Calculated properties

According to r²SCAN, the Si adatom on Ni-terminated δ-Ni2Si(100) (ideal bulk truncation, energetically most favorable termination) (remark: not checked against measurements) has a hTST prefactor for jumps in the [010] direction of 2.7 THz and an abs(ν‡), imaginary mode at the transition state, along [010] of 1.3 THz.
According to HSE, oxygen vacancy, amorphous InGaZnO4, 3 K/ps cooling (average over samples, Fermi energy at the conduction band bottom, with respect to ½O2) (remark: a learned potential made the glass; not checked against measurements) has a formation energy of the most stable site plus percolation barrier for migration, charge +2 of 3.79 eV.
According to B2GP-PLYP-D3(BJ)//ωB97X-D3(BJ), gaseous RuO2Cl2⁻ (doublet, anion of: dichlorodioxoruthenium) has an electronic energy of the quartet relative to the doublet of 0.21 eV.
According to LAK ΔSCF on r²SCAN geometries, an O atom (bonded to 2 Si at 1.61 Å with an angle of 144°; 5.1 Å into the amorphous SiO2 from the electrode's outer plane) in a stack of amorphous SiO2 MIM capacitor with Pt(111) electrodes (remark: atoms' shifts narrowly missed their lab check; one small model of the interface; the stack has a lower, rebuilt form; the shift's zero is unsure by a few tenths of an eV) has a core-level shift (CLS) of O 1s from its mean binding energy in amorphous SiO2 between 3 and 5.5 Å from the metal of 0.18 eV.
At the ωB97M-V/C-PCM//B3LYP-D4 level, the aqueous cleavage of the Si-O bond of Si(CH3)3-OSiH3 (a cluster model of a low-k organosilicate) by water (helped by NH4⁺) (3 further explicit waters, etchant at 1 mol/L, direct path with no adduct) (remark: this method missed its lab check) shows a Gibbs free energy of the reactant complex relative to the separated reactants at 25 °C of 38.7 kJ/mol, a Gibbs energy of the transition state relative to the separated reactants (Si-O forms, Si-O breaks and H transfer, 25 °C) of 124.9 kJ/mol and a Gibbs free energy of the product complex relative to the separated reactants at 25 °C of 43.1 kJ/mol.
At the RPBE on rescaled rev-vdW-DF2 geometries level, Ag_Si in the topmost plane of tetragonal WSi2(112) (Si termination) (remark: the same calculation in rev-vdW-DF2 missed its lab check on pure metals) shows a substitution energy E_sub (Ag on the Si site, elemental solid reference states) of 0.41 eV and an E_segr from a like site at 4.4 Å depth to this site (negative if exothermic) of -2.59 eV.
According to ωB97X-D3(BJ), the formation of MoH(O)(BH2O)I2 from MoO2I2 and BH3 via gas-phase addition has a separation in the product of the boron and hydrogen atoms whose bond was cleaved of 4.34 Å, a residual B···H Mayer bond order in the product after cleavage of that bond of 0.00, a length of the newly formed Mo–H bond in the product of 1.66 Å, a Mo–H Mayer bond order in the product (new bond) of 0.88, a length of the newly formed B–O bond in the product of 1.35 Å and a B–O Mayer bond order in the product (new bond) of 1.11.
According to ωB97M-V/SMD//B3LYP-D4 with 12 explicit outer waters, the aqueous species As(HPO4)(OH)4⁻ (trigonal bipyramidal, singlet, ligand bound by 1 phosphoryl O, protonated at phosphoryl O; ligand, in any protonation state: phosphate) has a net intrinsic atomic orbital charge of the outer-sphere water molecules of -0.16 e.
At the r²SCAN+rVV10//rev-vdW-DF2 level, Mo deposition via MoF5(g) + 5/8 Si2H6(g) → Mo(s) + 5/4 SiF4(g) + 15/8 H2(g) (remark: this method missed its lab check, putting depositions too far uphill) shows a ΔE_elec of reaction of -6.15 eV, a reaction free energy at 200 °C with each gas at 1 bar of -6.64 eV, a reaction free energy at 300 °C with each gas at 1 bar of -6.73 eV and a reaction free energy at 400 °C with each gas at 1 bar of -6.83 eV.
According to a mean-field microkinetic model on RPBE//rev-vdW-DF2 (worse than guessing on published processes), thermal ALD of NiSi2 on Si-terminated NiSi2(111) from Ni(dmap)2, then SiH3CH3 (doses: 10 Pa for 2 s then 100 Pa for 10 s, with 5 s purges, dmap: 1-dimethylamino-2-propoxide) (remark: this model missed its lab check; growth from the precursor alone may be false; the model has no sink for the precursor's carbon, so any that stays limits growth; saturation is unsure, as dense layers rebuild the surface; no growth of NiSi2; that may be false, as this functional puts deposition too far uphill) has a net growth per cycle of nickel at a deposition temperature of 100 °C of 0.00 atoms/nm², a net growth per cycle of silicon at a deposition temperature of 100 °C of 0.00 atoms/nm², a net growth per cycle of nickel at a deposition temperature of 200 °C of 0.00 atoms/nm², a net growth per cycle of silicon at a deposition temperature of 200 °C of 0.00 atoms/nm², a net growth per cycle of nickel at a deposition temperature of 300 °C of 0.00 atoms/nm² and a net growth per cycle of silicon at a deposition temperature of 300 °C of 0.00 atoms/nm².
At the ωB97M-V//ωB97X-D3(BJ) level, gaseous Nb(NEt2)2 (name: bis(diethylamido)niobium) shows a ΔE for cation relaxation from the neutral equilibrium structure to a rearranged structure of -0.50 eV and a ΔE for anion relaxation from the neutral equilibrium structure of -0.03 eV.
According to PBEsol ΔSCF on r²SCAN+rVV10 geometries, an N atom (bonded to 2 C and Si, and to Al of the surface; one of 2 alike) of intact adsorbed SiMe2(NMe2)2 on bare AlN(10-10) (coverage 1.08 per nm²) (remark: not checked against measurements; at best metastable, as a reacted form is lower) has a N 1s core-level shift with respect to N bound to 2 C and Si in gaseous bis(dimethylamino)dimethylsilane of 1.69 eV.
At the PBEsol + Boltzmann transport with a constant relaxation time level, La7 Pt3 (space group No. 186) (r2SCAN-optimized geometry) (remark: the same calculation in r2SCAN missed its lab check on Hall coefficients for a constant mean free path; the mean Hall coefficient's sign depends on the scattering that is assumed) shows an ordinary RH (B ∥ a, B → 0, 295 K) of 6.13 ×10⁻¹⁰ m³/C, a low-field ordinary RH (295 K, H ∥ c) of -10.2 ×10⁻¹⁰ m³/C and an ordinary Hall effect (OHE) coefficient averaged over orientations at 295 K (weak field, negative for electrons) of 0.690 ×10⁻¹⁰ m³/C.
According to HSE06 (partly with r²SCAN force constants) + T-matrix and Boltzmann transport, Sb on Ga's site in wurtzite GaN (space group P63mc) (charge +2, no free-carrier scattering, averaged over directions) (remark: the same calculation in r2SCAN missed its lab check on dopants that give free carriers; the defect's scattering is probably a little low) has a 300 K lattice thermal conductivity at a defect density of 1E17 cm-3 of 238 W m⁻¹ K⁻¹, a lattice thermal conductivity κL (300 K, 1e18 defects/cm³) of 237 W m⁻¹ K⁻¹, a lattice thermal conductivity (LTC) with 1 × 10^19 defects/cm^3 at T = 300 K of 222 W m⁻¹ K⁻¹, a lattice thermal conductivity κL (300 K, 1e20 defects/cm³) of 153 W m⁻¹ K⁻¹ and a phonon heat conductivity for 1 × 10²¹ defects per cubic centimeter at 300 K of 66.7 W m⁻¹ K⁻¹.
At the r²SCAN+rVV10 level, initially bare RuAl(110), after adsorbing 16.0 O per nm² (1.00 nm² cell) (remark: a rebuilt layer, which a real surface needn't reach; r2SCAN+rVV10's magnetism here may be an artefact) shows a mean net atomic charge (Bader) before modification, surface Al that gains 3 added O neighbours of 1.72 e, a post-modification mean Bader charge of surface Al bound to 3 added O of 2.35 e, an initial mean bond distance to back-bonded Ru neighbors, intact bonds, for surface Al that takes up 3 added O of 2.571 Å and a dbb(Al–Ru), mean over intact back bonds, after modification, surface Al bonded to 3 added O of 2.815 Å.
According to LC-ωPBE-D3(BJ)/SMD//B3LYP-D4, the aqueous cleavage of the Si-N bond of Si(NH2)2F-NHSiH3 (a cluster model of silicon nitride) by water (helped by acetic acid) (3 further explicit waters, etchant at 1 mol/L, associative path) (remark: this method missed its lab check; in ωB97M-V/SMD it lies below a neighboring minimum, so is no barrier from that side) has a ΔG‡(TS2, H transfer) measured from the separated reactants at 25 °C of -11.6 kJ/mol.
At the r²SCAN+rVV10 level, Al adatom on a free-standing 1T-HfS2 monolayer containing a single top-layer S vacancy (remark: this method missed its lab check) shows a depth of the deepest binding site below the free-atom energy (positive if bound) of 2.70 eV, a saddle-point energy for permeation relative to the free atom of -0.42 eV, a relative energy of the deepest site (zero: Al atom in its bulk) of 1.03 eV, an E_f of the penetration transition state (μ_Al = bulk Al) of 3.32 eV, a ΔE at the most stable site, relative to an adatom on the defect-free sheet of -0.35 eV and an energy relative to an adatom on the pristine sheet at the transition state for passing through of 1.93 eV.
According to r²SCAN+rVV10 with HSE06 band edges, a phosphorus interstitial defect (P_i) in 2H-MoSe2 (dopant-favourable growth limit, μ_P − μ_P(elemental) = -0.01 eV) (remark: a lower state may be missing; not checked against measurements) has a formation energy in the -1 charge state with the Fermi level at the valence band maximum of 3.17 eV and a formation energy with the Fermi level at midgap of 2.47 eV.
At the GGA-PBEsol level, wurtzite AlN with In on 25% of the cation sites, with the dopants confined to every second basal plane (stress-free, Al36In12N48 cell, uniform polarization reversal through the layered hexagonal structure) (remark: the same calculation in r2SCAN+rVV10 missed its lab check; real films switch at far lower fields) shows an intrinsic coercive field from the maximum slope of the switching path, forward of 37.5 MV/cm and a theoretical intrinsic coercivity from the steepest slope of the polarization-reversal path, backward of 37.5 MV/cm.
According to r²SCAN+rVV10, the reaction Si-O + H2O → Si-OH + H-O of one molecule with one Si-O bond in organosilicate glass (SiCOH) with one methyl group to three Si (modelled as Si30C10O55H30) (at one 1.62 Å bond picked as typical, with the attacked Si bonded to 4 O, and the leaving O to 2 Si at an angle of 132° to the bond) (remark: this method missed its lab check on reaction energies; the glass is a bond-switching model) has a reaction energy ΔE referenced to the isolated molecule and the bare glass, negative if favorable of 0.10 eV.
According to PBE0-D3(BJ)/SMD//B3LYP-D4, the aqueous cleavage of the Si-O bond of SiH-O at a corner of the cage Si4O6, whose other corners bear H (a cluster model of hydrogen silsesquioxane) by water (helped by H3PO4) (microsolvated by 3 extra waters, 1 mol/L etchant, associative route) (remark: this method missed its lab check) has a Gibbs free energy change for forming the third intermediate (adduct) from the isolated reactants at 25 °C of 36.2 kJ/mol, a Gibbs energy of the fourth transition state relative to the separated reactants (Si-O breaks and 3 H transfers, 25 °C) of 45.8 kJ/mol and a Gibbs free energy of the product complex relative to the separated reactants at 25 °C of -63.4 kJ/mol.
According to HISS + one-dimensional multiphonon theory with HSE06 coupling, a manganese atom occupying a zinc lattice site (MnZn) in O1 Zn1 (M_tot = 3 μ_B at q = +2, M_tot = 4 μ_B at q = +1) (remark: from an extrapolated curve; other routes probably dominate; such values missed their lab check badly, and real capture can be far faster) has a direct nonradiative multiphonon electron capture cross section at T = 300 K, initial charge state +2 of 1e-22 cm².
According to r²SCAN-D4//ωB97X-D3(BJ), the gas-phase dissociative ionization e⁻ + GaCl(OiPr) → GaCl + OiPr⁺ (rearranged) + 2 e⁻ (remark: not checked against measurements) has a thermochemical threshold at 0 K of 7.30 eV.
At the r²SCAN-D4/SMD//B3LYP-D4 level, the H3PO4-promoted aqueous-phase hydrolysis of the Si-O linkage in the Si(OSiH3)2(OCH3)-OSiH3 cluster representing SiO2 (microsolvated by 3 extra waters, 1 mol/L etchant, associative route) (remark: this method missed its lab check) shows a Gibbs free energy of the reactant complex relative to the separated reactants at 25 °C of 15.1 kJ/mol, a ΔG‡(TS1) vs. separated reactants (Si–O formation, 25 °C) of 71.9 kJ/mol, a ΔG for forming the first intermediate, an adduct, from the separate reactants at 25 °C of 67.3 kJ/mol, a ΔG‡(TS2, H transfer) measured from the separated reactants at 25 °C of 83.4 kJ/mol, a relative free energy at 25 °C of the adduct formed as the second intermediate, with the sum of the isolated reactants set to zero of 86.3 kJ/mol and a free energy of the H-transfer transition state TS3 relative to the isolated reactants at 25 °C of 86.0 kJ/mol.